Calculations on the polar Pca2₁ phase of Hf₀.₅Zr₀.₅O₂ with 12.5 cat.% Al and 6.25 cat.% Mo (no applied stress, Hf₁₃Zr₁₃Al₄Mo₂O₆₄ quasirandom supercell (one configuration), homogeneous reversal via polar-spacer layer interchange) with LDA (remark: not checked against measurements) yield an end-point energy difference of the switching path (final minus initial) at fixed dopant arrangement of -15.7 meV per formula unit and a ½ΔP on switching, c-axis component of 41.7 μC/cm2.
With r²SCAN+rVV10, we obtain for HfO₂ in the polar orthorhombic phase (space group Pca2_1, No. 29) with uncompensated V_O on 3.12% of O sites ((111) film, in-plane strain 0% (biaxial), Hf₃₂O₆₂ cell, uniform P → −P with polar and spacer layers swapped) (remark: not checked against measurements) an end-point energy difference of the switching path (final minus initial) at fixed dopant arrangement of 14.7 meV per formula unit, a ½ΔP on switching, c-axis component of 54.7 μC/cm2 and a P_s along the film normal of 31.9 μC/cm2.
With LDA, we obtain for polar orthorhombic (Pca21) ZrO2 with Ba on 3.12% of the cation sites and Ta on 6.25% of the cation sites (stress-free, one quasi-random Zr29Ta2BaO64 cell, uniform polarization reversal through the tetragonal structure) (remark: not checked against measurements) an end-point energy difference of the switching path (final minus initial) at fixed dopant arrangement of -6.0 meV per formula unit and a ½ΔP on switching, c-axis component of 56.7 μC/cm2.
With r²SCAN+rVV10, we obtain for ZrO₂:Ce (Pca2₁, Ce on 12.5% of cation sites) (Zr₂₈Ce₄O₆₄ SQS (one configuration), (111) film strained biaxially by +2%, collective polarization reversal, o-t-o path) (remark: not checked against measurements) an end-point energy difference of the switching path (final minus initial) at fixed dopant arrangement of -2.2 meV per formula unit, a ½ΔP on switching, c-axis component of 41.6 μC/cm2 and a P_s along the film normal of 23.7 μC/cm2.
Calculations on polar orthorhombic (Pca21) HfO2 with Al on 12.5% of the cation sites and compensating vacancies on 3.12% of the O sites ((111) film at 0% biaxial strain, one quasi-random Hf28Al4O62 cell, uniform polarization reversal with the polar and spacer layers swapping roles) with r2SCAN (remark: not checked against measurements; a more distorted form of the stress-free polar phase is lower) yield an end-point energy difference of the switching path (final minus initial) at fixed dopant arrangement of -23.5 meV per formula unit and a ½ΔP on switching, c-axis component of 30.0 μC/cm2.
With PBEsol, we obtain for Hf₀.₇₅Zr₀.₂₅O₂:Ge (Pca2₁, Ge on 3.12% of cation sites) (no applied stress, Hf₂₃Zr₈GeO₆₄ quasirandom supercell (one configuration), homogeneous reversal via polar-spacer layer interchange) (remark: not checked against measurements) an end-point energy difference of the switching path (final minus initial) at fixed dopant arrangement of -1.1 meV per formula unit and a ½ΔP on switching, c-axis component of 50.6 μC/cm2.
With PBEsol, we obtain for magnesium-doped Hf₀.₅Zr₀.₅O₂ in the polar Pca2_1 phase, Mg on 3.12% of cation sites with compensating V_O on 1.56% of O sites (Zr₁₆Hf₁₅MgO₆₃ SQS (one configuration), (001) film strained biaxially by +3%, collective polarization reversal, o-t-o path) (remark: not checked against measurements; the tetragonal structure is no minimum here, so the path may pass by others) an end-point energy difference of the switching path (final minus initial) at fixed dopant arrangement of 8.7 meV per formula unit and a ½ΔP on switching, c-axis component of 38.5 μC/cm2.
Calculations on the polar Pca2₁ phase of HfO₂ with 3.12 cat.% Sr and 3.12 cat.% W (zero stress, one Hf₃₀SrWO₆₄ SQS supercell, coherent switching path through the t-phase) with PBEsol (remark: not checked against measurements; the tetragonal structure is distorted) yield an end-point energy difference of the switching path (final minus initial) at fixed dopant arrangement of -5.8 meV per formula unit and a ½ΔP on switching, c-axis component of 53.2 μC/cm2.